When a (100) film of WGeSi (about 8 Å thick, with C for the outermost Ge) is calculated with PBE, the electronic density of states near the Fermi level (within about 0.2 eV) is 0.492 states/eV per atom.
When the (1 1 0) surface of Fe2NiPt in Pmmm (thickness t = 8.5 Å) is calculated with LDA, the electronic density of states near the Fermi level (within about 0.2 eV) is 0.996 states/eV per atom, the spin polarization near the Fermi level is -51.65 % and the largest on-site spin moment is 2.765 μ_B.
When the (0 0 1) surface of orthorhombic nickel monogermanide (thickness t = 11.5 Å) is calculated with PBEsol, the electronic density of states near the Fermi level (within about 0.2 eV) is 0.469 states/eV per atom.
When the (0 1 0) surface of Hf2Nb3 in Fmmm (thickness t = 4.9 Å) is calculated with PBEsol, the electronic density of states near the Fermi level (within about 0.2 eV) is 1.457 states/eV per atom.
We ran PBE on the (010) surface of HfTiSi2 in P21/m (7.3 Å film) and found that its electronic density of states near the Fermi level (within about 0.2 eV) is 0.561 states/eV per atom.
We ran PBE on the (10-10) surface of NiMn in R-3m (3.5 Å film) (remark: doubtful) and found that its electronic density of states near the Fermi level (within about 0.2 eV) is 2.194 states/eV per atom.
We ran LDA on a sheet of HfSTe in P3m1 (2 layers) and found that its electronic density of states near the Fermi level (within about 0.2 eV) is 0.230 states/eV per atom.
When ZrPtSb2Br2 in Pm is calculated with PBE, the electronic density of states near the Fermi level (within about 0.2 eV) is 0.419 states/eV per atom.